Computed values

Within r²SCAN, monoclinic Zn3(AsO4)2 [P2_1/c] is found to have a nearest-neighbour bond length d(As–O) of 1.67 Å and a nearest-neighbour bond length d(Zn–O) of 1.95 Å.